1. HfOsSi (P-62m), r2SCAN lattice parameters and atomic positions: r²SCAN a-axis ρ₀λ figure of merit in the constant-mean-free-path approximation 33.8 ×10⁻¹⁶ Ω m², product of bulk resistivity and electron mean free path for current along c, with constant mean free path 6.88 ×10⁻¹⁶ Ω m², product of bulk resistivity and electron mean free path ρ0λ (constant λ, conductivity averaged over directions) 14.7 ×10⁻¹⁶ Ω m²